Simulation summary

Within HSE06@PBE, Li6MgF8 (Fm-3m, #225) is found to have a calculated VBM–CBM gap of 10.73 eV.
SnSi2Ge3 (Cm, #8) (Cm configuration) was studied in GGA-PBE, where its volume equals 24.5 A^3/atom.